When rhombohedral Ca<sub>3</sub>SiSe<sub>5</sub> (space group R3m) is calculated with r2SCAN, the magnetic moment is 0.0 μB per atom. When Y2Cr3Sn5 (space group Imma) is calculated with r2SCAN, the magnetic moment is 0.0 μB per atom. When cubic RuFe<sub>3</sub>O<sub>6</sub> (space group Ia-3) is calculated with r²SCAN+U (remark: the magnetic order is undecided), the magnetic moment is 0.0 μB per atom. We ran r2SCAN on orthorhombic RuMg<sub>3</sub>O<sub>5</sub> (space group Cmme) (remark: the magnetic order is undecided) and found that its magnetic moment is 0.0 μB per atom. When monoclinic SnPbRbCs (space group C2/c) is calculated with r²SCAN+rVV10, the magnetic moment is 0.0 μB per atom. When Fe32AsS31 (space group P4mm) is calculated with r2SCAN, the magnetic moment is 0.0 μB per atom. When hexagonal Fe<sub>4</sub>N (space group P6<sub>3</sub>/mmc) is calculated with r2SCAN, the magnetic moment is 2.3 μB per atom. Experimentally, Fe4N (Pm-3m) has a saturation moment per atom of 1.78 μB. We ran r2SCAN on ZrGe2N4 (space group Pnma) and found that its magnetic moment is 0.0 μB per atom. We ran r2SCAN on rhombohedral CoMn<sub>3</sub>Ti<sub>2</sub> (space group R-3m) and found that its magnetic moment is 1.2 μB per atom. We ran HSE06 on monoclinic TcReLaRbO<sub>6</sub> (space group C2/m) and found that its magnetic moment is 0.0 μB per atom. When monoclinic NiCrSi<sub>2</sub> (space group P2<sub>1</sub>/m) is calculated with r2SCAN, the magnetic moment is 0.0 μB per atom. When tetragonal Ga<sub>3</sub>Zn<sub>2</sub>Ge<sub>5</sub> (space group I4/mmm) is calculated with r2SCAN, the magnetic moment is 0.0 μB per atom. When tetragonal RuMn<sub>3</sub>H (space group P4/mmm) is calculated with r2SCAN, the magnetic moment is 0.9 μB per atom. We ran r2SCAN on monoclinic CuV (space group P2<sub>1</sub>/m) and found that its magnetic moment is 0.0 μB per atom. When triclinic FeBi<sub>2</sub>O<sub>5</sub> (space group P1) is calculated with r2SCAN, the magnetic moment is 0.0 μB per atom. We ran r2SCAN on tetragonal PtLiSb (space group P4<sub>2</sub>/mmc) and found that its magnetic moment is 0.0 μB per atom.